compound, symmetry, theory, remark, enthalpy of mixing ΔH_mix from the Immm end members Bi₃Sb₂Se and Bi₃Sb₂S [meV atom⁻¹]
Bi6Sb4SeS, C2/m, SOGGA, doubtful: the cell and its end members may not have kept one structure, 0.515